Simulation summary

| Formula | Space group | Case | Method | Result |
|---|---|---|---|---|
| Ta₁₀Ge₃Si₃ | Fmm2, no. 42 | +2% uniaxial deformation along [001] | DFT (PBE) | V/N 17 Å³/atom |
| SnGe₂S₃ | Cm, no. 8 | - | DFT-LDA | computed VBM–CBM gap 0.8 eV |
| VFeSb | F-43m, no. 216 | - | DFT (PBEsol) | ν (Hill average) 0.340; polycrystalline longitudinal sound velocity 5.709 km/s; aggregate shear-wave velocity V_S 2.814 km/s; Debye temperature (elastic) 376.3 K |
| AuCu₅Sn₆ | P-3m1, no. 164 | +3% (10-10) biaxial strain | DFT (PBEsol) | lattice parameter c 15.68 Å; mass density 8.682 g/cm3; average nearest-neighbor distance 2.639 Å; shortest Cu–X distance (X in the first shell) 2.541 Å; strain along the (10-10) plane normal -2.902 % |